Computed values

Task: estimate the r2SCAN result for a neutral Ni-site vacancy (V(Ni)) in NiRhP (P4/nmm) (at the Ni-rich extreme).
Answer: formation energy E_f 0.61 eV

Q: What does r2SCAN with HSE06 band edges give for Cu on the La site (Cu(La)) in LaCuSe₂ (P2₁/c) (growth conditions giving the lowest defect formation energy)?
A: The defect formation energy at mid-gap is 0.97 eV.

Q: What does HSE06 give for the (001) face of LaGeS₃ (P2₁/c) (S-terminated, with GeS beneath, from the bulk band edges)?
A: The conduction band minimum below the vacuum level is 3.46 eV.

Q: What does r2SCAN give for the (112) face of SmRh₂B₂C (I4/mmm) (B-terminated, with SmRh₂C beneath)?
A: The surface energy σ is 1.71 J/m^2.